First-principles data

compound & system & method & average Si–Ge bond length (3 bonds of the defect Si, 64-site supercell, single k-point) [angstrom] \\
\hline
Ge-I & (Si_Ge + Sn_Ge) complex, experimental lattice constants, q = 0, C_3v point group & DFT (PBEsol) & 2.391 \\